Simulation summary

Crystal & Case & Method & Remark & Result \\
\hline
Gd/Ta co-doped orthorhombic Pbcn HfO₂ with 6.25% Gd and 6.25% Ta on the cation sites & stress-free, one quasi-random Hf28Gd2Ta2O64 cell & HSE06 on r2SCAN+rVV10 geometries & not checked against measurements; 4f levels left out & calculated E_gap (counting any defect levels) 5.89 eV \\
Se-doped ZnO (P63mc, 1.39% of O sites substituted, 5.9×10²⁰ cm⁻³) & periodic array of neutral dopants, at the undoped r2SCAN lattice, no spin-orbit coupling & TASK on r2SCAN geometries & not checked against measurements & doping-induced shift of the lowest VBM-derived level -0.099 eV; lowest-sublevel spectral weight of the split valence band edge E_v 22 %; energy shift upon doping of the second-lowest component of the split valence band maximum 0.087 eV; second-lowest-sublevel spectral weight of the split valence band edge E_v 69 % \\
SiO₂(101) (α-cristobalite, 4.9 single silanols/nm²) & band of the bend of HfH bonded to five C, N and O (mixed with the torsion of OH bonded to Si; one mode per cell) at the reacting site after the step O-Hf(C5H5)(NMe2)2* → O-HfH(C5H5)(NMe2)* + MeN=CH2 (earlier: HfCp(NMe2)3 binds at O-H and loses NMe2 as HNMe2), 1.6 nm² cell & r2SCAN+rVV10 & not checked against measurements; the product may have lower forms & IR band intensity per simulation cell (electric field along the surface normal) 40 km/mol \\
pristine NiAl(110) & surface Ni atom (bonded to 6 Al and 4 Ni, and to In of the adsorbate; 0.2 Å below the adsorbate-free surface's top heavy atom) beside intact adsorbed InCl3, coverage 1.08 per nm² & r2SCAN on r2SCAN+rVV10 geometries & - & Bader charge on Ni in the ground state -1.88 e; Bader charge of Ni with the core hole (hole charge included) -1.09 e \\
gaseous Ge(NMe2)2 & name: bis(dimethylamido)germanium & PBE0-D3(BJ)//ωB97X-D3(BJ) & not checked against measurements & IP_vert 7.41 eV; adiabatic IE 7.21 eV; adiabatic electron affinity 0.12 eV; negative-ion vertical detachment energy 0.49 eV \\
AlHCl_ad → AlCl_ad + H_ad on Al-terminated γ-TiAl (110) & - & r2SCAN+rVV10//rev-vdW-DF2 & the same calculation in rev-vdW-DF2 missed its lab check; no saddle was found on the path; the slab's lower magnetic state isn't used & E_max(proposed path) − E(adsorbed reactant) 0.09 eV \\
Ir(111), with a quarter layer of O in fcc hollows (2×2), after adsorbing 15.7 Cl per nm² & 1.02 nm² cell & r2SCAN+rVV10 & a rebuilt layer, which a real surface needn't reach & average Bader charge on added Cl atoms coordinated to 1 Ir -0.34 e; mean Cl-Ir bond length for added Cl bonded to 1 Ir 2.270 angstrom \\
gaseous ZnMe(OH) & name: hydroxo(methyl)zinc & ωB97X-D3(BJ) & - & r(Zn-C) 1.922 angstrom; r(Zn-O) 1.782 angstrom; angle subtended at Zn by C and O 176 ° \\